DFT results

Task: estimate the PBEsol result for orthorhombic HfPt₅ (space group No. 65).
Answer: lowest zone-center optical phonon frequency (negative if imaginary) 96.17 1/cm

Q: What does PBEsol give for Nb2Zn (space group I4/mmm)?
A: The lowest zone-center optical phonon frequency (negative if imaginary) is 166.3 1/cm, the phonon-limited basal-plane resistivity at 300 K is 56.08 micro-ohm cm, the c-axis electron-phonon resistivity at 300 K is 28.27 micro-ohm cm, the electron-phonon coupling constant λ is 0.567 and the mean free path of electrons at 300 K is 3.165 nm.

Task: estimate the r2SCAN result for kesterite-type MgCu₂SnSe₄ (+4.5% shear deformation between [110] and [001]).
Answer: lowest zone-center optical phonon frequency (negative if imaginary) 58.83 1/cm

Q: What does PET-OMat-S (machine-learned potential) give for Ti2WIn (space group P4/mmm)?
A: The lowest zone-center optical phonon frequency (negative if imaginary) is 115.4 1/cm.